Computed values

At the r²SCAN level, SbAsF₆ in Pm shows a hydrostatic piezoelectric coefficient of 27.4 pC/N, a largest piezoelectric shear coefficient of 92.9 pC/N and a largest coupling of a shear thickness vibration of 55.5 %.

According to r²SCAN, CsNaLi3Cl5 in Pmc21 has a hydrostatic piezoelectric coefficient of 0.0 pC/N, a least principal strain coefficient in a field along the polar axis of -2.2 pC/N, a largest piezoelectric shear coefficient of 7.8 pC/N and a largest coupling of a shear thickness vibration of 1.1 %.

At the r²SCAN level, Sm₃BiO₇ in Amm2 shows a hydrostatic piezoelectric coefficient of 42.3 pC/N, a least principal strain coefficient in a field along the polar axis of -27.3 pC/N, a largest piezoelectric shear coefficient of 75.1 pC/N and a largest coupling of a shear thickness vibration of 36.9 %.

At the r²SCAN level, Sn₃(PO₄)F₃ in R3 shows a hydrostatic piezoelectric coefficient of 22.0 pC/N, a largest piezoelectric shear coefficient of 79.9 pC/N and a largest coupling of a shear thickness vibration of 27.2 %.

According to r²SCAN+rVV10, Li2ZnCl4 in I-42m has a hydrostatic piezoelectric coefficient of 0.0 pC/N, a largest piezoelectric shear coefficient of 23.8 pC/N and a largest coupling of a shear thickness vibration of 8.8 %.

At the r²SCAN level, beryllium titanate in R3c shows a hydrostatic piezoelectric coefficient of 42.7 pC/N, a least principal strain coefficient in a field along the polar axis of 6.9 pC/N, a largest piezoelectric shear coefficient of 32.3 pC/N and a largest coupling of a shear thickness vibration of 14.2 %.

At the r²SCAN level, ordered Zr₀.₇₅Ti₀.₂₅O₂ in P1 shows a hydrostatic piezoelectric coefficient of 2.2 pC/N, a largest piezoelectric shear coefficient of 17.8 pC/N and a largest coupling of a shear thickness vibration of 7.6 %.